| compound | case | method | remark | result |
|---|---|---|---|---|
| CH3CH(CH3)OH(ads) on Pt(111) | - | detailed balance with unit sticking on r²SCAN+rVV10//rev-vdW-DF2 | the same calculation in rev-vdW-DF2 missed its lab check on binding energies | base-10 logarithm of the desorption rate constant in s⁻¹ at 200 °C 6.9; base-10 logarithm of the desorption rate constant in s⁻¹ at 300 °C 8.5; base-10 logarithm of the desorption rate constant in s⁻¹ at 400 °C 9.6 |
| A-lanthanum oxide | Ge_La-O_i complex, charge +2, spin 1/2, about C1 symmetry, nucleus: O with 1 O at 1.32 Å and 3 La at 2.58 to 3.27 Å, part of the defect and with the most spin | r²SCAN on HSE06 geometries | - | electric quadrupole interaction constant eQV_zz/h of O-17 15.8 MHz; Voronoi atomic spin population ρ 0.497 electrons |
| pristine InP(110) | N atom (in NH2; bonded to 2 H, and to In of the surface) of the adsorbed product of the step NH3 → NH2* + H* (NH3 dissociates at a bond to H), coverage 0.68 × 10¹⁴ cm⁻² | PBEsol ΔSCF on r²SCAN+rVV10 geometries | not checked against measurements; the product may have lower forms | XPS chemical shift of N 1s vs. N bonded to 3 H in NH3(g) -3.89 eV |
| m-HfO2(001) between two Ti3AlC(001) contacts | Ti atom (bonded to 1 C at 2.12 Å, 1 Cl at 2.43 Å, 4 Al at 2.64 to 3.09 Å and 1 Hf at 3.24 Å; bonded to the added Cl; in the electrode's outer plane) at Cl on O's site (2.2 Å into the monoclinic HfO2(001) from the electrode's outer plane) in a stack | LAK ΔSCF on r²SCAN geometries | atoms' shifts narrowly missed their lab check; one small model of the interface; the stack's own moments are left out | Fermi-level-referenced Ti 2p3/2 binding energy (calibrated with one measured line) 454.13 eV; ΔE_B(Ti 2p) relative to the electrode-interior average without the defect 0.02 eV |
| ring cleavage of surface-bound cyclo[C(CHC)CH(O)CHCCH] to give the open-chain species CHCCHCH(O)CCHC* on Rh(100) | - | harmonic transition-state theory on RPBE//rev-vdW-DF2 | - | log10 k_f(200 °C) in s⁻¹ 6.4; log10 k_f(300 °C) in s⁻¹ 7.6; log10 k_f(400 °C) in s⁻¹ 8.5; log10 of the reverse rate constant in s⁻¹ at 300 °C 2.2 |
| hydroxylated monoclinic HfO2(001), with 7.6 bridging OH per nm² | O atom (bonded to O and Hf of the surface; accepting an H bond from O) of adsorbed atomic O, coverage 0.95 per nm² | HSE06 ΔSCF on r²SCAN+rVV10 geometries | not checked against measurements; less sure, as electrons probably drifted into a level that the hole pulls down | XPS chemical shift of O 1s vs. O bonded to 2 H in H2O(g) -3.06 eV |
| a-InGaO (In:Ga = 1:2) | O atom (bonded to 1 In and 2 Ga; 3.75 Å from the defect) at interstitial H (charge -1; as H on metal; nearest metals Ga at 1.7 Å, Ga at 1.9 Å, In at 3.3 Å, Ga at 3.4 Å and Ga at 3.4 Å) | LAK on r²SCAN geometries | such values missed their lab check; a learned potential made the glass; usually not the lowest form at this charge | ¹⁷O C_Q 4.44 MHz |
| Sb-doped 2H-MoSe2 (P63/mmc) with 2.08% of Se sites substituted (6.7×10²⁰ cm⁻³) | ordered uncharged dopants in a bulk layered crystal, r2SCAN+rVV10-optimized lattice of the undoped material, spin-orbit effects ignored | HSE06 on r²SCAN+rVV10 geometries | not checked against measurements; the sampled k-points may miss some valleys | depth of the Fermi level below the VBM 0.267 eV; depth of the Fermi level below the CBM 1.566 eV |